First-principles data

We ran PBEsol+D3(BJ) on Zn₄TeSeS₂ (space group P4̄2m) and found that its E_f is -0.51 eV per atom.
When LiMg₂ (space group P3̄m1) is calculated with DFT (PBEsol), the length of lattice vector a is 3.158 Å and the c-axis lattice parameter is 15.06 Å.